Simulation summary

| crystal | space group | system | theory | remark | result |
|---|---|---|---|---|---|
| Y2Ni2Te | P-6m2 | (11-20) surface, 6.0 Å film | DFT (PBEsol) | - | density of states within about 0.2 eV of the Fermi level 0.669 states/eV per atom |
| InAl₂P₂Sb (100) | I4̄m2, #119 | film thickness 8.2 Å | sX-LDA | doubtful: it includes the strain energy of another functional's geometry | surface energy 0.8 J/m2 |
| Ru₄Ir₃RhCo₆ | Pm, #6 | - | DFT (PBEsol) | - | energy of formation 0.1 eV/atom |
| Ti₅Mo (001) | P1̄, #2 | film thickness 6.6 Å | hybrid DFT (HSE06) | - | work function 4.3 eV |
| Zr₃Ru₂NiGa₃ | P6̄2m, #189 | - | DFT (PBEsol) | - | bulk modulus 165 GPa |
| TiRhCu₄ | F4̄3m, #216 | - | PET-OMat-S (machine-learned potential) | - | volume 13 Å³/atom |
| Ba₂As (110) | Fm3̄m, #225 | film thickness 16.4 Å | r²SCAN+SOC | doubtful: it includes the strain energy of another functional's geometry | surface energy 0.5 J/m2 |
| TiNb5C3 | R3 | neutral C vacancy, 36-atom cell | DFT (r2SCAN) | - | mean outward shift of the defect site's first shell of neighbours 0.065 Å; largest shift of a host atom 0.097 Å |
| Sc₂Pd₈Te | P4/mmm, #123 | neutral interstitial hydrogen (Hᵢ), 33-atom cell, μ_i = μ_i(pure element) | hybrid DFT (HSE06) | doubtful: it includes the strain energy of another functional's geometry | defect formation energy 0.2 eV |
| TiCoAl₂ | R3̄m, #166 | - | WC | - | density of states within about 0.2 eV of the Fermi level 1.174 states/eV per atom; mean Fermi velocity 2.196 10⁵ m/s; spin polarisation near the Fermi level -33.71 %; largest spin moment on one atom 0.922 μB |
| TiCu6Al6 | C2/m | - | vdW-DF-cx | - | density of states within about 0.4 eV of the Fermi level 0.323 states/eV per atom |
| In4TeS3 | Pm | - | hybrid DFT (HSE06) | doubtful: the k-points may have missed a band edge, or a crossing of bands | computed widest gap near the Fermi level 1.894 eV; computed gap between filled and empty levels 1.894 eV |
| TiRh₂Al₃ (110) | P4/mmm, #123 | film thickness 4.2 Å | hybrid DFT (HSE06) | - | computed band gap 0.0 eV |
| Rb₂B₂Se₇ | P1̄, #2 | aluminum atom occupying a boron lattice site (Al_B), 1 out of 8 | DSH | - | computed widest gap near the Fermi level 3.702 eV; computed gap between filled and empty levels 3.702 eV |
| Mo₃N₂ | R3̄c, #167 | - | r²SCAN+SOC | - | density of states within about 0.2 eV of the Fermi level 0.554 states/eV per atom |
| Ti₄TaRu₃Cu₂ (112̄0) | R3m, #160 | film thickness 8.7 Å | DFT (r2SCAN) | - | density of states within about 0.2 eV of the Fermi level 0.825 states/eV per atom |